Simulation summary

We ran CCSD(T)//ωB97X-D3(BJ) on the gas-phase ion-pair formation e⁻ + S(OiPr)2 → S(OiPr)⁻ + OiPr⁺ (rearranged) + e⁻ (remark: not checked against measurements) and found that its thermochemical onset at 0 K is 6.83 eV. When one impact of a neutral 25 eV Ar atom on α-quartz SiO$_{2}$(0001) with 9.7 geminal silanols per nm² and an OH-for-Cl exchange density of 6.3 nm⁻² (incident at 90° to the surface plane, undeflected path 1.52 Å from Cl and 1.33 Å from O, respectively 0.7 Å above and 2.2 Å below the highest host atom, depth positive below that atom, target temperature 0 K) is calculated with r2SCAN molecular dynamics (remark: one trajectory, not a mean), the potential energy change ΔV at 478.9 fs along the trajectory is 4.75 eV, the potential energy change ΔV at 519.4 fs along the trajectory is 4.51 eV and the potential energy change ΔV at 559.9 fs along the trajectory is 3.91 eV. We ran rev-vdW-DF2 on the band of the Hf-O stretch of O bonded to Hf and two In (one mode per cell) at the reacting site after the step HfCl4 → HfCl3* + Cl* on bare bixbyite In2O3(111) (1.8 nm² cell) (remark: not checked against measurements; the product may have lower forms) and found that its absolute IR intensity A per cell (E-field perpendicular to the surface) is 100 km/mol. We ran r²SCAN on the recoil ejection of SiF from the surface of Si(110), with one H on each top Si atom, then modified (H replaced by F: 7.2 per nm²) (kick along the outward normal to the group SiF as a whole, which has 3 Si-Si bonds to the surface and whose Si lies 1.33 Å below the highest atom, 1.25 nm² cell at 0 K) and found that its mean length of its Si-Si bonds to the surface before the kick is 2.35 angstrom, its Si-F bond length within the group before the kick is 1.61 angstrom and its total Bader charge of the group before recoil is -0.03 e.